| compound | space group | case | theory | DOS near E_F (about ±0.2 eV) [states/eV per atom] |
|---|---|---|---|---|
| hexagonal W₂N₃ | P6₃/mmc | - | optB88-vdW | 0.402 |
| NbInS2 | P-6m2 | (11-20) surface, 4.9 Å film | r²SCAN | 0.297 |